compound & symmetry & case & method & remark & result \\
\hline
a-GaZnO (Ga:Zn = 1:1) & - & H atom (neighbours Ga at 1.67 Å (which has 3 O), Ga at 1.73 Å (3 O); nearest O at 2.60 and 2.62 Å) at an O vacancy holding one H (charge +1; as H on metal; the missing O was bonded to 3 Ga; nearest metals Ga at 1.7 Å, Ga at 2.0 Å, Ga at 2.7 Å, Zn at 3.2 Å and Zn at 3.2 Å) & LAK on r2SCAN geometries & such values missed their lab check, which had only other elements; a learned potential made the glass & ²H quadrupole coupling C_Q (eQV_zz/h) 0.058 MHz; asymmetry parameter of the nuclear quadrupole interaction 0.75 \\
reaction SeHF(g) + e⁻ → SeF⁻(g) + H(g) & - & - & r2SCAN-D4//ωB97X-D3(BJ) & not checked against measurements & thermochemical threshold at 0 K 0.85 eV \\
amorphous InGaZnO4 & - & Ga atom (bonded to 5 O; 3.78 Å from the defect) at an O vacancy holding two H (charge +2; as one H on metal and a hydroxyl; the missing O was bonded to 2 In and 1 Ga; nearest metals Ga at 1.8 Å, In at 2.1 Å, In at 3.0 Å, Ga at 3.7 Å and Ga at 3.7 Å) & r2SCAN & such values missed their lab check; a learned potential made the glass & ⁷¹Ga quadrupole coupling constant (C_Q) 16.5 MHz; asymmetry parameter of the nuclear quadrupole interaction 0.17 \\
SiBr$_2$(CH$_3$)$_2$* → SiBr(CH$_3$)$_2$* + Br* on W(110) & - & - & RPBE//rev-vdW-DF2 & the barrier may be too low, as DFT didn't follow the whole path; the reactant is unbound in this method, so this means little; the top lies below the separated reactants or products & intrinsic activation energy of the surface step, from the adsorbed reactant 0.44 eV \\
dissociative electron capture by gaseous TeBr(NH$_2$) to form the TeBr⁻ anion and neutral NH$_2$ & - & - & B2GP-PLYP-D3(BJ)//ωB97X-D3(BJ) & not checked against measurements & thermochemical threshold at 0 K -0.03 eV \\
non-crystalline In$_2$O$_3$ & - & O atom (bonded to 4 In; 2.89 Å from the defect) at an O vacancy holding one H (charge +1; as H on metal; the missing O was bonded to 3 In; nearest metals In at 2.2 Å, In at 2.2 Å, In at 2.3 Å, In at 3.8 Å and In at 3.8 Å) & HSE06 on r2SCAN geometries & such values missed their lab check; a learned potential made the glass & C_Q(¹⁷O) 1.65 MHz \\
exit-channel complex of the protolysis MoF$_6$(g) + H$_2$O$_2$(g) → Mo(OOH)F$_5$(g) + HF(g) & - & calculated as a singlet & ωB97X-D3(BJ) & - & Mo–F distance (bond broken in the reaction) 3.67 Å; MBO(Mo–F) for the bond broken during the reaction 0.02; H–O distance (bond broken in the reaction) 3.08 Å; MBO(H–O) for the bond broken during the reaction 0.00; separation of the molybdenum and oxygen atoms between which the reaction forms a bond 1.91 Å; Mayer bond order (MBO) of the Mo–O bond created during the reaction 1.49 \\
RhBe & Pm-3m & - & r2SCAN + spin-orbit coupling + Boltzmann transport & the same calculation in r2SCAN missed its lab check & resistivity due to electron-phonon scattering at 295 K 6.49 μΩ·cm; resistivity due to electron-phonon scattering at 373 K 8.38 μΩ·cm; resistivity due to electron-phonon scattering at 673 K 14.6 μΩ·cm \\
Al/1T-TiS$_2$ monolayer with one upper-face S monovacancy (one Al atom, no substrate) & - & at its adsorption site for approach from above & r2SCAN+rVV10 & this method missed its lab check & height above the mid-plane of the sheet 1.57 Å \\
clean, 2×1-reconstructed (001) face of germanium & - & band of the Si-H stretch of SiH3 bonded to Si (the lower in wavenumber of 2 such; one mode per cell) at the reacting site after the step Si2H6(g) → Si2H5* + H* (at neighbouring atoms of two dimers in one row (bare Ge and bare Ge)), in-plane cell area of 2.6 nm² & rev-vdW-DF2 & the product may have lower forms & mean length of the bonds involved in the stretch 1.508 Å \\
wurtzite Al0.67Sc0.33N with Mg on 2.08% of the cation sites and Hf on 2.08% of the cation sites & - & stress-free, one quasi-random Al30Sc16HfMgN48 cell & r2SCAN+rVV10 & - & Q$_{Bader}$(Al), mean 2.49 e; Q$_{Bader}$(Sc), mean 1.88 e; Q$_{Bader}$(Mg), mean 1.69 e; Q$_{Bader}$(Hf), mean 2.35 e; Q$_{Bader}$(N), mean -2.27 e \\
reaction Ru(acac)2(CO)2* → Ru(CH3C(O)CHC(CH2)O)(acac)(CO)2* + H* on Ru(0001) precovered with 15.7 Si per nm² & - & 1.59 nm² cell, acac: acetylacetonate & RPBE//rev-vdW-DF2 & the search may have missed a lower arrangement of the layer; the barrier may be too low, as DFT didn't follow the whole path & TS energy vs. gas-phase reactant 1.68 eV \\
the gas-phase dissociation ScCl3(SMe2)⁻ → ScCl3⁻ + Me2S & - & - & ωB97M-V//ωB97X-D3(BJ) & not checked against measurements & ΔE of dissociation at 0 K 0.31 eV \\
θ-Al$_2$O$_3$ & - & $\mathrm{F_{O}}$–$\mathrm{N_{O}}$ pair, most favourable atomic arrangement for each defect charge & HSE06 & not checked against measurements & relaxation volume in charge state -2 with the Fermi level at the valence band maximum 9.6 Å^3; relaxation volume for q = -2, E$_F$ at the CBM -5.0 Å^3; sensitivity of the defect formation energy to biaxial tensile strain in the (001) plane, charge state -2, electron chemical potential at the VBM -205 meV/%; rate of change of formation energy with axial tensile strain, stress applied along [100] only, charge -2, electron chemical potential at the valence band maximum -60 meV/% \\
diamond cubic Si & Fd-3m & interstitial Co & HSE06 & a lower state may be missing; this method missed its lab check & highest stable charge state 1 e; minimum stable charge state 0.00 e \\
a-InGaO (In:Ga = 1:5) & - & Ga atom (bonded to 4 O at 1.84 to 1.87 Å), pristine structure from quench run 2 & r2SCAN & such values missed their lab check; a learned potential made the glass & ⁷¹Ga quadrupole coupling constant (C_Q) -6.0 MHz; asymmetry parameter of the nuclear quadrupole interaction 0.41 \\
gas-phase reaction SnMe3(OtBu) → SnMe2(OtBu) + Me & - & - & a collision-limit estimate on r2SCAN-D4//PBE0-D3(BJ) & not checked against measurements & upper bound on log10(k∞/s⁻¹) at 200 °C -9.8; upper bound on log10(k∞/s⁻¹) at 300 °C -4.9; upper bound on log10(k∞/s⁻¹) at 400 °C -1.5 \\
single gas-phase pair of neutral Mn and Au atoms & - & zero of energy at infinitely separated atoms, lowest electronic state obtained & scalar-relativistic Hartree-Fock & not checked against measurements & interatomic potential at 1.3 Å 48.94 eV; interatomic potential at 1.4 Å 33.45 eV; interatomic potential at 1.5 Å 22.12 eV; interatomic potential at 1.6 Å 14.38 eV; interatomic potential at 1.8 Å 5.649 eV; interatomic potential at 2 Å 1.659 eV \\
amorphous Si3N4 with 4.3 NH2 and 4.3 NH per nm² & - & reaction [C6H4N3]* + HfCl4 → Cl* + [C6H4N3]HfCl3 at a full inhibitor layer of benzotriazole (bound by benzotriazole + NH2* → C6H4N3* + NH3; 3.4 per nm²), 1.16 nm² cell, gas at 10 Pa & transition-state theory on rev-vdW-DF2//r2SCAN+rVV10 & not checked against measurements; its edge-sharing tetrahedra may be unusually reactive; one patch of a glass that a learned potential made; the slab has a lower form; with estimated vibrations & Arrhenius parameter E$_a$ for the rate constant from the adsorbed state at 250 °C 1.82 eV; log10 of the rate constant from the adsorbed state in s⁻¹ at 250 °C -6.8; common logarithm of the rate coefficient for the reverse process (per second) at 250 °C -0.8; log10 of the reaction probability per surface collision at 250 °C -19.4 \\
Rh & Fm-3m & Ti migration by the vacancy mechanism, path: the lowest for long-range travel, on Rh's site, paired with a vacancy of Rh & PBEsol & a rival form or path lies close; this method missed its lab check & migration volume (positive if pressure raises the barrier) 2.4 Å^3; biaxial strain sensitivity of the activation energy for migration, (111) plane, tension positive, signed minimum over orientations -101 meV/%; strain derivative of the migration barrier for biaxial strain in the (111) plane (tensile positive), maximum over orientations -33 meV/%; lowest (signed) strain coefficient of the migration energy among orientations, under uniaxial tension along [100] -114 meV/%; max. dE_m/dε over orientations (uniaxial stress ∥ [100], tensile ε > 0) 31 meV/% \\
bare Cu(111) surface & - & inhibitor layer of phenol (bound by phenol → C6H5O* + ½ H2), 0.7 molecules per nm² in a 1.48 nm² surface cell & r2SCAN+rVV10 & - & work function Φ 4.50 eV \\
gaseous HfCl4(NH3)⁺ & - & doublet, cation of: amminetetrachlorohafnium & ωB97X-D3(BJ) & - & Hirshfeld charge on Hf 0.69 e; min. signed Hirshfeld charge on one Cl atom -0.09 e; maximum Hirshfeld partial charge among the Cl atoms 0.08 e; net Hirshfeld charge on coordinated NH₃ 0.39 e; Hirshfeld atomic spin population of hafnium 0.01; lowest Hirshfeld spin population on a single Cl atom 0.00 \\
wurtzite Al$_{0.67}$Sc$_{0.33}$N containing 33.3 at.% gallium relative to total cations & - & unstressed single-domain crystal, disorder represented by a single Sc$_{16}$Al$_{16}$Ga$_{16}$N$_{48}$ quasirandom cell & LDA & not checked against measurements & e$_{33}$ 2.26 C/m²; e$_{31}$ -0.69 C/m²; e$_{15}$ -0.28 C/m²; effective thin-film piezoelectric coefficient e$_{31}$,f -2.12 C/m² \\
gas-phase DI channel e⁻ + RuBr$_4$ → 2e⁻ + RuBr$_3$⁺ + Br & - & - & PBE0-D3(BJ)//ωB97X-D3(BJ) & not checked against measurements; a ground state's spin is unsure & thermochemical threshold at 0 K 11.12 eV \\